Calculated properties

r2SCAN on r2SCAN+rVV10 geometries predicts that an O atom (in a molecule with no bond to the surface; bonded to C; accepting 2 H bonds from O) of intact adsorbed acetic acid on α-cristobalite SiO2(101) with 4.9 single silanols per nm² (coverage 0.61 per nm²) has a ground-state q$_{Bader}$(O) of -1.24 e, a Bader charge on core-ionised O, counting the hole's positive charge of -0.70 e and a core-hole-induced increase in the adsorbate's Bader electron count (overestimates CT) of 0.10.